Simulation summary

Q: What does G0W0 with the Bethe-Salpeter equation (from r2SCAN) give for BiCl3 (P63/m)?
A: The lowest G₀W₀-BSE excitation energy at Q = 0 is 4.45 eV and the calculated E_b of the optical-gap exciton is 0.40 eV.

Q: What does G0W0 with the Bethe-Salpeter equation (from r2SCAN) give for TiLa2O3S2 (Cm, No. 8)?
A: The lowest G₀W₀-BSE excitation energy at Q = 0 is 3.16 eV and the calculated E_b of the optical-gap exciton is 0.66 eV.

Task: estimate the G0W0 with the Bethe-Salpeter equation (from r2SCAN) result for CaRbF3 (Pm-3m, No. 221).
Answer: lowest G₀W₀-BSE excitation energy at Q = 0 9.91 eV and calculated E_b of the optical-gap exciton 1.34 eV

Q: What does G0W0 with the Bethe-Salpeter equation (from r2SCAN) give for antifluorite K2O?
A: The lowest G₀W₀-BSE excitation energy at Q = 0 is 3.42 eV and the calculated E_b of the optical-gap exciton is 0.73 eV.